First-principles data

D03 Fe<sub>3</sub>Ge (110) was studied in r²SCAN, where its surface energy per unit area equals 1.70 J/m^2.

Ni3Pt7B [Cmcm] was studied in r²SCAN, where its net spin moment equals 0.39 μ_B/atom.

N<sub>10</sub>V<sub>2</sub>W<sub>7</sub> [P4/mbm, no. 127] was studied in r²SCAN, where its largest site-resolved magnetic moment equals 0.74 Bohr magnetons, its μ<sub>0M</sub> equals 0.00 T, its modulus of the electron spin polarization P(E<sub>F</sub>) equals 0.00 % and its magnetic energy difference ΔE = E<sub>other</sub> − E<sub>FM</sub> (lowest-energy other order) equals -11.7 meV per magnetic atom.

AuBa<sub>2</sub>I<sub>3</sub> [P2<sub>1</sub>/m, no. 11] was studied in r2SCAN+rVV10, where its bulk modulus equals 27 GPa.

GdO<sub>4</sub>Ta [C2/c, no. 15] was studied in r²SCAN, where its enthalpy of formation equals -3.52 eV atom⁻¹.

Within r²SCAN, O<sub>32</sub>Sr<sub>23</sub>ZnZr<sub>4</sub> [Cm, no. 8] is found to have an average volume per atom of 17.3 Å³ per atom.

CoMgTaZn [F-43m, no. 216] was studied in r²SCAN, where its bulk modulus equals 150 GPa.

AlMg<sub>6</sub>SbTe<sub>7</sub>Zn [Pmn2<sub>1</sub>, no. 31] was studied in HSE06 with spin-orbit coupling where it matters, at 300 K, where its valence-band DOS effective mass m<sub>d</sub>* from HSE06 equals 0.46 mₑ.

Within r²SCAN, Cu<sub>2</sub>NiSi (110) [F-43m, no. 216] (spin polarization neglected) is found to have a vacuum work function of 4.95 eV.

Within r2SCAN+rVV10, Al<sub>2</sub>InSb<sub>3</sub> [P3m1, no. 156] is found to have an enthalpy of formation of -0.21 eV atom⁻¹.

Mg11Zn4TiS16 [I-42m] was studied in r²SCAN (remark: the magnetic order is undecided), where its largest site-resolved magnetic moment equals 1.42 Bohr magnetons, its μ<sub>0M</sub> equals 0.03 T and its magnetic energy difference ΔE = E<sub>other</sub> − E<sub>FM</sub> (lowest-energy other order) equals 0.0 meV per magnetic atom.

Within r²SCAN, MgZn2O3 [P63mc] is found to have a density ρ of 4.76 g/cm^3, a decomposition energy (negative if stable) of 36 meV/atom and an E<sub>coh</sub> of 4.24 eV atom⁻¹.

Ni<sub>2</sub>Te [C2/m, no. 12] was studied in r²SCAN (remark: the magnetic order is undecided), where its net spin moment equals 0.11 μ_B/atom.

Within GGA-PBEsol, Rh<sub>2</sub>SrY [Pmmn, no. 59] is found to have an enthalpy of formation of -0.38 eV atom⁻¹.

C<sub>5</sub>Cr<sub>6</sub> [C2/m, no. 12] was studied in r²SCAN, where its net spin moment equals 0.00 μ_B/atom.

Within r²SCAN, GdInO<sub>3</sub> (21-30) [P6<sub>3</sub>cm, no. 185] is found to have a surface energy per unit area of 1.12 J/m^2.